Crystal & Space group & System & Functional & Remark & Result \\
\hline
heterobilayer of GaS stacked on polar α-In2Se3 & - & 2×2 on √3×√3 cells, rotated by 30°, the polar layer strained to fit, as the polar layer's dipole switches from away from GaS to toward it & r2SCAN+rVV10 & not checked against measurements & energy change ΔE 0.48 meV/Å^2; ESP step change (top-side vacuum minus bottom-side vacuum) 2.555 V; change in the conduction band discontinuity ΔEc (GaS minus polar layer) -1.275 eV; change in the average electrostatic potential at the GaS atoms relative to that at the polar-layer atoms 1.252 V \\
B1 AgF & - & r2SCAN-relaxed structure & r2SCAN + Boltzmann transport with a constant mean free path & this method missed its lab check; its Fermi surface is small, so slight doping could change this greatly; it has a gap, or nearly one, in some functional, so may be no metal; the lattice has imaginary phonons at 295 K in one or more functionals; the bands' parts of the mean Hall coefficient nearly cancel, so unequal scattering could change even its sign & 1/(e·abs(mean RH)) at 295 K 0.0428 ×10²² cm⁻³; μH/λ at 295 K (mean free path λ in nm) 2.82 cm² V⁻¹ s⁻¹ \\
H2O + GeH2F(GeH3) → H2 + GeHF(OH)(GeH3) (in water) & - & in pure water, 1 M undissociated molecules, continuum solvation only & LC-ωPBE-D3(BJ)/SMD//B3LYP-D4 & checked against only a few measurements & Gibbs free energy of reaction at 25 °C -14.3 kJ/mol \\
HfZrO4 & Pc & interstitial N, polar orthorhombic phase, Hf and Zr in alternate (001) planes, charge +1, C1 symmetry & PBEsol at r2SCAN's lattice & - & minimum N-O bond distance at the defect site 1.403 Å \\